unsupported (112) nanosheet comprising 8 cationic layers of t-HfO<sub>2</sub> (P42/nmc), indexed on a 3.6 × 3.6 × 5.2 Å cell, with 1 NH3 taken up on each face per 36 Å² cell by r2SCAN+rVV10 (remark: not checked against measurements; it may have no barrier to the lower form; sensitive to the arrangement of H; only metastable; the k-mesh can miss a band edge) => electron affinity from the bulk band edge for the surface with the higher vacuum level 2.29 eV, electron affinity E<sub>vac</sub> − E<sub>C</sub> (bulk E<sub>C</sub>, lower of the two faces' vacuum levels) 2.22 eV